First-principles data

Compound, System, Method, Remark, Result
"(Be, Hf)-codoped w-GaN with Be on 8.33% and Hf on 8.33% of cation sites", "zero external stress, single Ga₄₀Be₄Hf₄N₄₈ SQS cell, lowest-lying free (unconstrained) switching path found, 48-f.u. cell", DFT (r2SCAN), not checked against measurements, ferroelectric switching energy barrier 95.3 meV per formula unit
"(Zn, Ti)-codoped w-Al₀.₆₇Sc₀.₃₃N with Zn on 2.08% and Ti on 2.08% of cation sites", "zero pressure, single Al₃₀Sc₁₆TiZnN₄₈ SQS realization, uniform (no nucleation or domain walls) switching through the layered hexagonal structure", r2SCAN+rVV10, not checked against measurements, "ferroelectric switching energy barrier 71.3 meV per formula unit; reaction energy of polarization switching, E_final − E_initial, without dopant rearrangement 7.6 meV per formula unit; half of the polarisation reversal 2P_s along the c-axis 108.8 μC/cm²"
"(Zn, W)-codoped w-GaN with Zn on 37.5% and W on 12.5% of cation sites", "zero external stress, single Ga₂₄Zn₁₈W₆N₄₈ SQS cell, lowest-lying free (unconstrained) switching path found, 48-f.u. cell", r2SCAN+rVV10, "not checked against measurements; a structure has almost no gap, so the k-mesh may be too coarse", ferroelectric switching energy barrier 72.0 meV per formula unit
Mg-substituted polar orthorhombic Hf₀.₇₅Zr₀.₂₅O₂ with Mg on 6.25% of cation sites and 3.12% of the O sites vacant to compensate it, "zero external stress, single Hf₂₃Zr₇Mg₂O₆₂ SQS cell, concerted ferroelectric switching via tetragonal geometry", DFT-PBEsol, not checked against measurements, "ferroelectric switching energy barrier 37.5 meV per formula unit; reaction energy of polarization switching, E_final − E_initial, without dopant rearrangement 3.1 meV per formula unit; half of the polarisation reversal 2P_s along the c-axis 47.0 μC/cm²"